When the Ti_Co-O_i pair in cobalt (Fm-3m, #225) (108-site supercell, 3.08 Å apart, sharing 3 host neighbours, O beside 6 Co, antiparallel moments) is calculated with r2SCAN, the shortest O-Co distance is 1.92 Å.